Calculated properties

| Compound | Space group | Case | Theory | Remark | Result |
|---|---|---|---|---|---|
| Ag₃PSe₄ | P-43m | - | SG4 | - | ΔHf 0.01 eV per atom |
| Nb₈Fe | Fmmm | at 2 GPa | r²SCAN | - | longest Fe–neighbour distance in the first coordination sphere 2.759 angstrom; dilatation ΔV/V -1.074 % |
| HgPbMn₂Te₄ | C2/m | on the lattice of HgPbZn2Te4 | LDA | - | electronic density of states near the Fermi level (within about 0.2 eV) 0.452 states/eV per atom; spin polarisation of the electronic states near the Fermi level 36.70 %; maximum local spin moment 4.218 μ_B |
| Tl₂Ti₂O₇ | C2/m | - | HSE06 | - | cell volume per atom 14.5 Å³ per atom |
| La₃ScPt₄ | P4/mmm | on the lattice of Ca3ScPt4 | PBEsol+SOC | - | theoretical electronic band gap 0.00 eV |
| ThCr₂Ge₂ | I4/mmm | at 5 GPa | PBEsol | - | cell volume per atom 17.1 Å³ per atom |
| TaMo2S3Se3 | Cm | +0.5% biaxial strain in the (001) plane | LDA | - | theoretical electronic band gap 0.00 eV |
| BaCoSn₃ | I4mm | +2.4% shear strain between [110] and [001] | OFR2 | - | electronic density of states near the Fermi level (within about 0.2 eV) 0.533 states/eV per atom |
| C₆H₄ClNO | P2₁ | at 1 GPa | LDA | doubtful | electron effective mass 5.23 m_e |
| neptunium hexaboride | P4/mmm | - | PBEsol+SOC | - | maximum local spin moment 3.355 μ_B; magnitude of the largest atomic orbital magnetic moment 2.834 μ_B |
| Ba₃SrNb₂O₉ | P-3m1 | +2.4% uniaxial strain along [11-20], other dimensions held | B3PW91 | - | theoretical electronic band gap 4.67 eV |
| Ba₂ZnBi₂ | Ibam | - | PBEsol | doubtful: the gap is so narrow that the bands may be crossed or inverted | theoretical electronic band gap 0.08 eV |
| FePt₆Ni | P4/mmm | +1.5% biaxial strain in the (001) plane | PBEsol+DMFT | - | largest screened d-shell local moment in the paramagnetic phase 2.713 μ_B; largest instantaneous d-shell magnetic moment 2.887 μ_B |
| Ag₈Ge | I4/mmm | - | PBEsol | - | ΔHf 0.03 eV per atom |
| TaNi3 | Pmmn | - | PET-OMat-S (machine-learned potential) | - | ΔHf -0.36 eV per atom |
| layered perovskite Sr₂VO₄ | - | - | PBEsol | - | electronic density of states near the Fermi level (within about 0.2 eV) 0.327 states/eV per atom; spin polarisation of the electronic states near the Fermi level 82.99 %; maximum local spin moment 0.754 μ_B |
| ScPd₂Ga₄ | R-3m | - | MACE-MPA-0 (machine-learned potential) | - | G_VRH 26.08 GPa; Hill-averaged Young's modulus 71.41 GPa; elastic stiffness constant C11 134.8 GPa; elastic stiffness constant C12 82.08 GPa; elastic stiffness constant C13 66.58 GPa; elastic stiffness constant C33 122.8 GPa |
| V₅RuGe₂ | P-4m2 | -2.4% uniaxial strain along [100], other dimensions held | PBEsol | - | electronic density of states near the Fermi level (within about 0.2 eV) 0.538 states/eV per atom; energy relative to the unstrained structure 9.798 meV/atom; uniaxial stress (+ tensile, − compressive) -10.43 GPa |
| InGaAl₄Bi₂Sb₄ | Cm | - | HSE06 | - | cell volume per atom 31.1 Å³ per atom |
| Cd2Hg2STe3 | P3m1 | -1% biaxial strain in the (0001) plane | SevenNet-0 (machine-learned potential) | - | cell volume per atom 33.8 Å³ per atom |
| HfNbF₆ | Fm-3m | - | LDA | - | electronic density of states near the Fermi level (within about 0.2 eV) 1.260 states/eV per atom |
| Pb₂In₂S₃Po₂ | P-3m1 | +2.4% biaxial strain in the (0001) plane, other dimensions held | r²SCAN+rVV10 | - | mean nearest-neighbor separation 2.965 angstrom; shortest Po–neighbor distance in the first coordination shell 2.934 angstrom; longest Po–neighbour distance in the first coordination sphere 2.934 angstrom |
| V₂RhPt | P4/mmm | - | PET-OMat-S (machine-learned potential) | - | wavenumber of the lowest-lying optical phonon at the Brillouin zone centre (negative if imaginary) 92.27 cm-1 |
| Ni₃Se | Cmcm | - | AM05 | - | electronic density of states near the Fermi level (within about 0.2 eV) 1.128 states/eV per atom |